Simulation summary

We ran r2SCAN on the N interstitial in Sr2Al3 (Fdd2) (remark: in a cell of 20 atoms) and found that its binding energy of an extra nitrogen atom to the host lattice is 1.57 eV and its volume change on inserting one N atom is -1.4 Å³.